According to PBEsol+DMFT at 600 K with no U on the anions, triclinic iron oxide Fe12O13 (space group P-1, No. 2) (remark: with a gap that is probably too wide) has a photon energy at which an insulator's absorption reaches 5 per μm by DMFT of 3.5 eV, an absorption coefficient at 633 nm by DMFT of 0.1 per μm, a reflectance at 633 nm by DMFT of 13 % and a solar absorptance of an insulator's 200 nm film by DMFT of 6 %.